Calculated properties

* m-hafnium dioxide, Mo_Hf defect, charge 0, spin 1, about C1 symmetry, nucleus: Hf with 7 O at 2.04 to 2.24 Å, 3.41 Å from the atom with the most spin: HSE06 (remark: hardly checked against measurements for such a metal; the isotropic part lacks core polarization) smallest-magnitude principal value of the ¹⁷⁷Hf hyperfine tensor 4.68 MHz, principal component of A(¹⁷⁷Hf) with the second-largest magnitude 4.94 MHz, largest-magnitude principal value of the ¹⁷⁷Hf hyperfine tensor 5.58 MHz